{"formula": "surface decomposition of MoOI* to MoI* + O* on the Si termination of Mo₃Si(110)", "xc": "rev-vdW-DF2", "remark": "this method missed its lab check", "activation energy (E_a) relative to the adsorbed reactant state [eV]": 1.02}
{"formula": "NbAu₂", "sg": "P6/mmm", "xc": "PBEsol + Boltzmann transport with electron-phonon scattering", "remark": "the same calculation in r2SCAN missed its lab check; the lattice has imaginary phonons at 295 K in one or more functionals; the phonons aren't converged", "electron-phonon resistivity at 295 K along [100] [μΩ-cm]": 24.4, "electron-phonon resistivity at 295 K along [001] [μΩ-cm]": 9.31, "phonon-limited electrical resistivity at 295 K from the direction-averaged conductivity [μΩ-cm]": 15.9, "carrier mean free path of the electrons at 295 K, as the ρλ product over the electron-phonon resistivity [nm]": 11.0}
{"formula": "clean (111) facet of Cu", "case": "reaction C4H10O3P* → C4H9* + HO3P* at a full inhibitor layer of butylphosphonic acid (bound by BuPO3H2 → PC4H10O3* + ½ H2; 5.4 per nm²), A = 1.48 nm² per cell", "xc": "RPBE//r2SCAN+rVV10", "remark": "r2SCAN+rVV10 missed its lab check on layers' densities and losses; a higher saddle may lie on the way; a surface atom is also pulled from its site; other bonds change too", "energy barrier to reaction [eV]": 2.79}
{"formula": "ruthenium (0001) substrate carrying an adsorbed layer of atomic nitrogen", "case": "in-plane cell area 1.02 nm²", "xc": "RPBE//rev-vdW-DF2", "average formation energy per adsorbate with respect to N₂ gas, 13.8 adsorbates/nm² [eV]": 0.43, "average formation energy per adsorbate with respect to N₂ gas, 15.7 adsorbates/nm² [eV]": 0.66}
{"formula": "single Br-for-Ni substitution (site depth 3.8 Å) in Ni-terminated δ-Ni₂Si(100)", "case": "shortest axis b, longest axis c, bromine relaxes out of the lattice site", "xc": "RPBE on rescaled rev-vdW-DF2 geometries", "remark": "the same calculation in rev-vdW-DF2 missed its lab check on pure metals; the clean slab may be magnetic", "energy to replace nickel with bromine, using ferromagnetic solid nickel and gas-phase HBr minus ½ H₂ as reservoirs [eV]": 5.03}
{"formula": "gaseous RhF2Cl", "case": "name: chlorodifluororhodium", "xc": "ωB97M-V without VV10//ωB97X-D3(BJ)", "permanent dipole moment [D]": 1.66}
{"formula": "clean a-HfO₂", "case": "reaction Hf(CF3COO)2* + CF3COOH(g) → Hf(CF3COO)3* + H* (on O) at a top Hf atom (originally bonded to 5 O), surface area of 1.19 nm² per cell", "xc": "rev-vdW-DF2//r2SCAN+rVV10", "remark": "not checked against measurements; a state may be metastable; one patch of a glass that a learned potential made", "ΔE of ligand uptake [eV]": -0.91}
{"formula": "hydrolytic scission of the Si–N linkage of Si(OSiH₃)₃-NHSiH₃, a molecular model of silicon oxynitride, facilitated by H₃PO₄ in aqueous medium", "case": "plus 3 explicit H2O, etchant conc. 1 M, proceeding associatively", "xc": "r2SCAN-D4/SMD//B3LYP-D4", "remark": "this method missed its lab check; ωB97M-V's Si-N barriers are far below those from measured etch rates", "overall free-energy barrier ΔG‡ (25 °C, largest climb from the reactants or any earlier minimum) [kJ mol⁻¹]": 64.6, "log10 of the pseudo-first-order Eyring rate constant per bond in s⁻¹ at 25 °C and 1 mol/L etchant": 1.5}
{"formula": "gaseous BN", "case": "name: boron mononitride", "xc": "r2SCAN-D4//ωB97X-D3(BJ)", "remark": "this method's mean absolute error is over its lab check's limit", "adiabatic electron affinity [eV]": 2.94}
{"formula": "2×1-reconstructed Si(100) with each dimer atom terminated by one H", "case": "reaction Si-H* + MgCp2 → Si-Mg(C5H5)* + CpH (ligand exchange on a hydrogen-ended surface), A = 1.18 nm² per surface cell", "xc": "r2SCAN+rVV10", "remark": "not checked against measurements", "energy barrier measured from the adsorbed state [eV]": 1.35, "apparent barrier referenced to separated reactants [eV]": 0.87, "reverse activation energy from the adsorbed products [eV]": 0.56, "ΔE‡_overall, largest rise from any state to a subsequent one, desorption step included [eV]": 1.35}
{"formula": "gas-phase dissociative electron attachment e⁻ + HNiPr2 → NHiPr⁻ + iPr", "case": "parent molecule: diisopropylamine", "xc": "r2SCAN-D4//ωB97X-D3(BJ)", "remark": "not checked against measurements", "thermodynamic threshold energy at 0 K [eV]": 2.39}
{"formula": "gas-phase reaction GaH2(OiPr) → GaH(OiPr) + H", "xc": "PBE0-D3(BJ)", "Ga-H bond length to the leaving ligand in the reactant [angstrom]": 1.550, "total WMBO to the leaving ligand": 0.91, "relaxed force constant of the cleaved bond, before cleavage [N/m]": 230, "total Bader charge of the departing ligand in the reactant complex [e]": -0.38, "D_e to unrelaxed fragments [kJ mol⁻¹]": 336}